Compound  Symmetry  Theory  Volume [Å^3/atom]
triclinic Li$_{3}$SrSiO$_{3}$N  P$\bar{1}$  r2SCAN  10.9
Ba8RuTa15O48  P312  r2SCAN  15.6